Simulation summary

formula & symmetry & system & theory & remark & result \\
\hline
MgYRh4Sb2 & R-3m & - & r²SCAN & - & lattice parameter along the a axis 4.444 Å; c lattice constant 24.48 Å; ρ 9.142 g cm⁻³; mean nearest-neighbour distance 2.647 Å; minimum distance between any two atoms 2.493 Å \\
Ca2PdZn7 & P-4m2 & neutral Pd-on-Zn antisite (site 1 of 5), 30-atom cell & AM05 & doubtful & electronic DOS in a window of about ±0.4 eV centered on the Fermi energy 0.404 states/eV per atom \\
CrCo8 & I4/mmm & Rh substituting for Co (next to 11 Co and 1 Cr), 1 in 24 & r²SCAN & doubtful & lattice parameter along the a axis 7.539 Å; c lattice constant 3.542 Å; ⟨d⟩ from the doped site to its 12 NNs 2.530 Å; ΔV$_{atom}$/V$_{atom}$ 1.350 % \\
Cl$_3$CsPd & Ibam & gallium on the palladium site ($\mathrm{Ga_{Pd}}$), 1 out of 8 & r²SCAN & doubtful: this method may have relaxed the cell to another structure than the given one & highest spin moment of any atom 0.656 Bohr magnetons \\
AlGaPSb & Pm & - & SevenNet-0 (machine-learned potential) & - & V/N 24.8 Å³ per atom \\
Mo$_3$NbTi$_2$ & Amm2 & - & r²SCAN & - & electronic DOS in a window of about ±0.2 eV centered on the Fermi energy 0.838 states/eV per atom \\
Y3AsTe2 & P-3m1 & Zr substituting for Y (next to 3 As and 3 Te), 1 in 12 & r²SCAN & - & lattice parameter along the a axis 4.230 Å; c lattice constant 10.62 Å; ⟨d⟩ from the doped site to its 6 NNs 2.955 Å; ΔV$_{atom}$/V$_{atom}$ -1.119 % \\
BrCsFI & I4/mmm & - & r²SCAN & doubtful & hole effective mass m$_h$* harmonically averaged over directions 1.740 m_e \\